First-principles data

Crystal; Symmetry; Functional; Volume [Å³ per atom]
Na7NbSiSe8; P1; r2SCAN meta-GGA; 27
intermetallic GdAgTl6; Fm-3m; r2SCAN meta-GGA; 27